Calculated properties

According to PBEsol, CrPt6Mn [#123] has a net moment of 0.84 μB/atom.
According to HSE06, Co3Ni3Sn2 [#6] has a net moment of 0.72 μB/atom.
According to HSE06, Mn2Fe2Pd3 [#44] has a net moment of 2.04 μB/atom.
At the optB88-vdW level, Nb3Mn5Co3Zn [#156] (uniaxially strained by +1.5% along [0001]) shows a net moment of 0.08 μB/atom.